## SrAlPt2Sn (I-4m2, tetragonal)
PET-MAD-S 1.6 (machine-learned potential) results
bulk modulus: 97 GPa

## Y2Pt2Sn (Immm, orthorhombic)
DFT (PBEsol) results
bulk modulus: 120 GPa

## LiFeBr4 (I-4)
HISS results
bulk modulus: 4 GPa

## ordered In0.75Ga0.25 (Pm-3m, cubic)
PET-OMAD-S (machine-learned potential) results
bulk modulus: 46 GPa

## K2SCl6 (Fm-3m, cubic)
PET-MAD-S 1.6 (machine-learned potential) results
bulk modulus: 17 GPa

## In2PbCl2Br2 (C2/m, monoclinic)
r²SCAN+rVV10 results
bulk modulus: 18 GPa

## FePt2Zn (P4/mmm)
PET-OMat-S (machine-learned potential) results
bulk modulus: 181 GPa

## MgAg2GeSe4 (I-4, tetragonal)
DFT (PBEsol) results
bulk modulus: 54 GPa

## IrIn2 (Fm-3m)
DFT (PBEsol) results
bulk modulus: 122 GPa

## HfTa2Mo (P4/mmm, tetragonal)
PET-MAD-S 1.6 (machine-learned potential) results
bulk modulus: 141 GPa

## MgCuAl4 (C2/m, monoclinic)
MACE-MPA-0 (machine-learned potential) results
bulk modulus: 77 GPa

## Ag2InGaO4 (Pmma)
DFT (PBEsol) results
bulk modulus: 136 GPa